Computed values

Q: What does LDA give for MoWCr4 (space group F-43m) (1 + 1 superlattice)?
A: The DOS within ~0.4 eV of EF is 1.357 states/eV per atom.